DFT results

formula  symmetry  system  theory  remark  result
amorphous In-Ga-Zn-O (In:Ga:Zn = 4:1:1)  -  18 non-hydroxyl O atoms (those within 4 Å of the defect) at an O vacancy holding two H (charge +2; as one H on metal and a hydroxyl; the missing O was bonded to 4 In; nearest metals In at 2.1 Å, In at 2.3 Å, In at 2.5 Å, In at 2.6 Å and Ga at 3.3 Å)  r2SCAN  not checked against measurements; a learned potential made the glass; without the cell's charged background, about 0.2 eV higher per unit of positive charge  initial-state ⟨E_B(defect) − E_B(no defect)⟩ for the O 1s level of the same atoms 0.23 eV
clean Rh(111) single-crystal surface  -  ordered monolayer of the carboxylic acid C7H6O2 (R-COOH → RCOO* + ½ H2, R = phenyl), packing density 4.02 molecules/nm², 2 per supercell  rev-vdW-DF2  this kind of calculation missed its lab check  SAM thickness (uncoated surface's top atom to molecules' top atom, H atoms excluded) 6.9 Å
second intermediate in the aqueous cleavage of the Si-Si bond of SiH2F-SiH3 (a cluster model of silicon) by F⁻ with NH4⁺  -  3 further explicit waters, etchant at 1 mol/L, its parts already together, associative path; at this point: with the bond broken and a new group on the center  ωB97M-V/SMD//B3LYP-D4  -  IAO charge on the central Si atom 1.45 e; IAO partial charge of the leaving silicon atom -0.23 e; Si–O Wiberg index for the newly created bond 0.41
the reaction CH3OH* → CH3* + OH* on Ir(111) precovered with 1.9 (Cp) per nm²  -  1.61 nm² cell  harmonic transition-state theory on rev-vdW-DF2  this method missed its lab check on clean surfaces' barriers; the layer has a lower arrangement that the search missed  log10(k_1/s⁻¹), forward step, T = 200 °C -7.0; log10(k_1/s⁻¹), forward step, T = 300 °C -3.7; log10(k_1/s⁻¹), forward step, T = 400 °C -1.4; common logarithm of the rate constant of the back reaction in s⁻¹ per site, at 300 °C and unit coverages -4.7; log10(reaction probability per collision from the gas) at 300 °C, site blocking by the layer ignored -14.5
amorphous In-Ga-Zn-O (In:Ga:Zn = 1:1:4)  -  O atom (neighbours Zn at 1.96 Å (which has 4 O), Zn at 2.04 Å (4 O), Zn at 2.05 Å (4 O), In at 2.14 Å (5 O); 2.43 Å from the defect) at an O vacancy (charge +2; the missing O was bonded to 1 In and 3 Zn; nearest metals Zn at 1.8 Å, Zn at 2.0 Å, Zn at 2.2 Å, In at 2.4 Å and Ga at 3.5 Å), spectrum broadened by 1 eV, photon energies calibrated using the experimental ZnO peak  r2SCAN with a full core hole  such values missed their lab check; a learned potential made the glass  O K-edge absorption threshold (taken at a cross-section of 0.25 Mb) 531.87 eV; absorption-weighted mean photon energy ⟨E⟩ at the O K edge from 528 to 548 eV 538.51 eV; oxygen K-edge absorption peak energy (1st of 2 peaks) 535.0 eV; photon energy of O K-edge absorption peak 2 of 2 542.7 eV
bare rutile TiO2(110)  -  ordered monolayer of the thiol C6H5F9S (R-SH → RS* + H*, R = 1H,1H,2H,2H-perfluorohexyl, H* on a surface anion), 2.09 molecules per nm², 2 per cell  optB88-vdW on rev-vdW-DF2 geometries  not checked against measurements; sensitive to the slab's thickness  reaction energy per molecule relative to the uncoated surface and gas-phase molecules (negative = favorable) -1.68 eV
zb-ZnO (F-43m) (110) free-standing film of 10 cation layers  -  3 HF adsorbed per side per 58 Å², (2×2) surface unit cell, indices of the 4.5 × 4.5 × 4.5 Å bulk cell  r2SCAN+rVV10  not checked against measurements; sensitive to the arrangement of H; the k-mesh can miss a band edge  electron affinity (EA) based on the bulk conduction band edge, averaged over the top and bottom surfaces 5.41 eV
zinc blende Al0.67Sc0.33N co-doped with 8.33% Ca and 8.33% Si on the cation sites  -  relaxed lattice parameters and positions (zero stress), one Al24Sc16Si4Ca4N48 SQS, no configurational averaging  LDA  not checked against measurements  cell parameter a 4.541 Å
tantalum hemicarbide (Ta2C)  P-3m1, no. 164  O bound to the Ta vacancy  r2SCAN  not checked against measurements  log₁₀(N_vac/N_host) for a trapped O fraction of 0.5 at T = 100 °C -20.6; log₁₀(N_vac/N_host) for a trapped O fraction of 0.5 at T = 400 °C -11.8; log₁₀(N_vac/N_host) for a trapped O fraction of 0.5 at T = 800 °C -7.7
hydroxyl-terminated monoclinic HfO2 (-111) (terminal OH: 2.3 nm⁻², bridging OH: 2.3 nm⁻², H2O: 2.3 nm⁻²)  -  Hf atom (bonded to 4 N, and to O of the surface) of intact adsorbed Hf(NMe2)4, at a coverage of 0.76/nm²  PBEsol ΔSCF on r2SCAN+rVV10 geometries  its lab check passed, but had no case like this; its calibration, in a metal, may not carry over; at best metastable, as a reacted form is lower; a bond of the surface opens; less sure for a transition metal in a compound  E_B(Hf 4f7/2) (adsorbate-free surface E_vac = 0, calibrated to one experimental line) 19.88 eV
the gas-phase protolysis TaF5 + PH3 → Ta(PH2)F4 + HF  -  -  ωB97X-D3(BJ)  -  length of the reacting Ta–F bond in the first reactant 1.85 Å; Mayer bond order of the reacting Ta-F bond in the first reactant 1.07; Ta Hirshfeld charge (first reactant) 1.04 e; H–P interatomic distance for the bond undergoing reaction in the second reactant 1.42 Å; MBO(H–P) for the reacting bond in the second reactant 0.98
bare GaP(110)  -  etch step NF3(g) → F (on 1 Ga) + NF2 (on 1 P) (NF3 breaking its N-F bond), 1.25 nm² cell  transition-state theory on rev-vdW-DF2//r2SCAN+rVV10  not checked against measurements  lg(r/s⁻¹) per free surface site at 25 °C, starting from the gas at a pressure of 1 Torr 2.5; lg(r/s⁻¹) per free surface site at 250 °C, starting from the gas at a pressure of 1 Torr 2.5; lg(r/s⁻¹) per free surface site at 600 °C, starting from the gas at a pressure of 1 Torr 2.7; log10(k/s⁻¹) from the adsorbed state at 25 °C 11.2
Ru(0001) surface with a (2×2) overlayer of O in hcp hollows at 0.25 ML coverage  -  band of the symmetric C-H stretch of CH3 bonded to O (one mode per cell) at the reacting site after the step MeOH → OMe* + H* (MeOH dissociates at a bond to H), computational cell 1.0 nm² in area  r2SCAN+rVV10  the product may have lower forms  average interatomic distance in the bonds that stretch 1.093 Å; bond-parallel Cartesian force constant k_∥ between the two bonded atoms 30.1 eV/Å²
α-cristobalite SiO2(101) with 4.9 single silanols per nm²  -  band of the Si-O stretch of OH bonded to La and Si (mixed with the Si-O stretch of OH bonded to Si; one mode per cell) at the reacting site before the step La-O-H* + HfCl4 → La-O-HfCl3* + HCl (earlier: LaCp3 binds at O-H and loses Cp as CpH, then H2O replaces the grafted group's Cp with OH, releasing CpH (twice)), 1.6 nm² cell  rev-vdW-DF2  not checked against measurements; other bonds also changed, which the equation doesn't show  infrared intensity per cell for polarization perpendicular to the surface 7.7 km/mol
second transition state in the aqueous cleavage of the Si-N bond of Si(OSiH3)3-NHSiH3 (a cluster model of silicon oxynitride) by HF with HCl  -  3 further explicit waters, etchant at 1 mol/L, its parts already together, associative path; at this point: Si-N breaks  B3LYP-D4/C-PCM  -  interatomic distance r(Si-N) for the bond to the departing group 2.502 Å; imag. freq. (abs. value) 151 cm⁻¹
amorphous In-Ga oxide (In:Ga = 1:2)  -  In atom (bonded to 5 O; to 6 O without the defect; 3.47 Å from the defect) at interstitial H (charge -1; as a hydroxyl; nearest metals Ga at 2.3 Å, Ga at 2.5 Å, Ga at 2.5 Å, Ga at 2.6 Å and In at 3.0 Å)  LAK on r2SCAN geometries  such values missed their lab check, which had only other elements; a learned potential made the glass; metals trap two of the electrons, and in HSE06 such forms are almost never as stable as charge +1; includes a lasting rearrangement of the glass  nuclear quadrupole interaction constant C_Q(¹¹⁵In) -117 MHz